DFT results

According to r2SCAN+rVV10, the (001) surface of HgZnAsI (Pmma) has a surface energy of 0.18 J/m².
At the r2SCAN+rVV10 level, CdAl (P4/nmm) shows a net moment of 0.00 μB per atom.
According to r2SCAN+rVV10, the (110) face of Ac2MgHfS6 (actinium magnesium hafnium sulfide) (#14) has a surface energy of 0.93 J/m².
According to HSE06, K2PdS (potassium palladium sulfide) (#63) has a net moment of 0.00 μB per atom.
According to HSE06, Ba3CaO4 (barium calcium oxide) (#38) has a computed least direct gap of 3.75 eV.
According to r2SCAN+rVV10, PtSnI6 (platinum tin iodide) (#148) has a volume of 36.2 Å³ per atom.
According to r2SCAN+rVV10, Y5Zr2N6F2 (#166) has a volume of 13.6 Å³ per atom.
At the r2SCAN+U+rVV10 level, Tl23Cu8MoBr48 (thallium copper molybdenum bromide) (#2) shows a bulk modulus of 30 GPa.
At the r2SCAN level, Ta41Sb6Se10 (C2) shows an energy of formation of -0.29 eV per atom.
At the r2SCAN+U level, the (320) tungsten dioxide surface (#4) (remark: may be polar) shows a surface energy of 1.76 J/m².
According to r2SCAN, the (0001) gamma-tricalcium phosphate surface has an ionization potential of 4.90 eV.
At the r2SCAN level, HfPd5Sb2 (hafnium palladium antimonide) (#139) shows an energy of formation of -0.43 eV per atom.
At the r2SCAN level, Nb2WAu (P4/nmm) shows a volume of 17.2 Å³ per atom.
According to r2SCAN, ThSiN (#166) has a net moment of 0.00 μB per atom.
According to the study of a defect (r2SCAN+rVV10, against HSE06's band edges), a fluorine-site vacancy (V(F)) in Ca3Mg5F16 (calcium magnesium fluoride) (#13) has a defect's formation energy in mid-gap, under the growth that favours it of -1.53 eV.
In experiments on SnO2 (P42/mnm), the ionisation energy is 8.6 eV. According to r2SCAN+rVV10, the (110) surface of SnO2 (Pbcn) has an ionization potential of 7.25 eV.
At the rev-vdW-DF2 level, Sb2Si15As16S15 (#1) shows a net moment of 0.00 μB per atom.
At the r2SCAN level, the (001) IrBH surface (#129) shows a work function of 6.24 eV.
At the r2SCAN level, intermetallic La3Pd2 (#12) shows a net moment of 0.09 μB per atom.
According to PBEsol+DMFT at 1200 K, KMo2(PO4)3 (#5) (double counting: following, kelvin: 1200) has a magnetic ions' share of the states at the poorer edge of the gap by DMFT, taken as 0 if there is no gap or a wide band sets it of 77 %.
According to r2SCAN, TaNb2O6 (tantalum niobium oxide) (#113) has an energy of formation of -2.83 eV per atom.
According to r2SCAN, LaZnPO (#129) has a volume of 18.1 Å³ per atom.
According to r2SCAN, ScZr2V3N3 (scandium zirconium vanadium nitride) (#59) has a shear modulus of 140 GPa and a Young's modulus of 347 GPa.
At the PBEsol level, MgSc2O4 (magnesium scandium oxide) (#227) shows an energy of formation of -3.35 eV per atom.